Co₆NiGe (space group No. 225), double counting: fixed, bands: r2scan, kelvin: 600 by r2SCAN+DMFT at 600 K with a fixed double counting, paramagnetic -> gap in the paramagnetic DMFT spectral function 0.0 eV
CoSe2 (space group Pnma), no spin by r2SCAN -> ΔHf -0.31 eV per atom [experimental value: CoSe2 (Pa-3): formation enthalpy -92.5 kJ/mol (298.15 K, from cell measurements at 343 to 431 K, electrochemical cell)]
TiIrF₅ (space group No. 15) by r2SCAN+U -> calculated smallest direct band-gap energy Eg,dir 1.28 eV
Sc₂Be₃C₃(10-10) surface (space group No. 194) by r2SCAN -> surface energy γ 2.27 J/m2
Sc₄Zr₅S₉ (space group No. 187) by r2SCAN+rVV10 -> ρ_calc 4.81 g/cc, formation energy ΔEcp relative to the most competing phases 47 meV per atom, cohesive energy of the solid 6.11 eV per atom, DOS(EF) 0.36 per eV per atom
RbPaN2 (space group R-3m) by r2SCAN -> structural energy difference, chalcopyrite-type minus given structure 311 meV per atom
CsLiFeCrV₂O₉ (space group No. 11) by r2SCAN -> largest local moment 3.82 Bohr magnetons, magnetic polarization J 0.00 T, energy by which FM order is favored over the best competing order -34 meV per magnetic atom
β-NaAlO₂ by r2SCAN+rVV10 -> net spin moment 0.00 Bohr magnetons per atom
NbV₂Se₂ (space group No. 147) by r2SCAN+rVV10 -> G 34 GPa, Young's modulus (Y) 87 GPa
MnNb₁₅O₁₁ (space group No. 123) by PBEsol -> ρ_calc 7.58 g/cc, formation energy ΔEcp relative to the most competing phases 73 meV per atom, DOS(EF) 0.44 per eV per atom
Sc4TiN4 (space group I4/m) by r2SCAN -> ρ_calc 4.26 g/cc, formation energy ΔEcp relative to the most competing phases 69 meV per atom, cohesive energy of the solid 6.32 eV per atom, DOS(EF) 0.34 per eV per atom
Al2BiAs (space group I-42d) by r2SCAN+rVV10 -> volume 26.8 A^3/atom